DFT results

Crystal  Symmetry  Case  Theory  Remark  Highest zone-center phonon [cm-1]
In3P2As  P3m1  -  r2SCAN meta-GGA  without LO-TO splitting  327
Ga2PdLi  Fm-3m  under biaxial strain of +2.4% in the (001) plane, other dimensions fixed  PET-MAD-S 1.6 (machine-learned potential)  without LO-TO splitting  333
Sb2Te3  -  two-dimensional crystal  DFT-LDA  without LO-TO splitting  180
PtZrSi  F-43m  biaxial ε∥ = -1.5%, (001) plane  DFT (PBE)  without LO-TO splitting  272